DFT results

Crystal & Symmetry & Method & Remark & ΔE$_f$ [eV/atom] \\
\hline
SrScSn & P4/nmm & vdW-DF-cx & - & -0.62 \\
Mg6Ti2NbPb3 & C2/m & DFT-HSE06 & - & 0.04 \\
ScCu4Sn & F-43m & DFT-PBEsol & - & -0.24 \\
In3NSb2 & I-4m2 & DFT-PBEsol & - & 0.22 \\
NiRe$_2$O$_8$ & P$\bar{3}$m1 & SCAN+rVV10 & - & -1.62 \\
K$_2$PdH$_2$ & I4/mmm & TM & - & -0.20 \\
TlScCdF$_6$ & P312 & mBEEF & - & -3.11 \\
SrZnCl$_4$ & I4$_1$/a & DFT-HSE06 & - & -1.99 \\
V$_4$AuAlC$_2$ & P$\bar{6}$m2 & DFT-PBEsol & - & -0.52 \\
In$_2$SnSe & I$\bar{4}$2d & DFT-HSE06 & - & -0.27 \\
SrScZn$_2$Ga$_2$ & P$\bar{3}$m1 & DFT-HSE06 & doubtful: it includes the strain energy of another functional's geometry & -0.50 \\
Sb$_2$Te & P4/nmm & DFT (LDA) & doubtful: it includes the strain energy of another functional's geometry & 0.19 \\
Ca$_3$Zn$_5$S$_7$Se & P3m1 & DFT-r2SCAN & - & -1.33 \\
CaBi$_2$O$_4$ & C2/m & DFT (LDA) & doubtful: it includes the strain energy of another functional's geometry & -2.02 \\
Ga3Al4P7 & R3m & DFT-r2SCAN & - & -0.65 \\
Cd$_3$Sn$_3$Se$_5$Te & P3m1 & DFT-PBEsol & - & -0.32 \\